Task: estimate the optB88-vdW//rev-vdW-DF2 result for a layer of adsorbed COD on the Rh(100) slab (1.16 nm² cell, cod: 1,5-cyclooctadiene) (remark: not checked against measurements; a forced packing, past saturation).
Answer: average adsorption energy per adsorbate at a coverage of 4.3 nm⁻² (negative if bound) -0.50 eV

Q: What does DFT (r2SCAN) give for an In atom (bonded to 6 O at 2.01 to 2.59 Å) in amorphous In-Ga oxide (In:Ga = 1:2) (defect-free, quenched sample 3) (remark: such values missed their lab check, which had only other elements; a learned potential made the glass; the sign means little, as η is near 1)?
A: The quadrupole coupling constant C_Q of ¹¹⁵In is -231 MHz and the electric-field-gradient (EFG) asymmetry η is 0.99.